Simulation summary

r2SCAN, with a core hole predicts that AlSi2C2N [P63mc] (element: Si) has a mean E_B(Si 2p3/2) with the core hole included of 99.24 eV and a site-to-site spread in Si 2p3/2 binding energy (max − min) of 0.60 eV.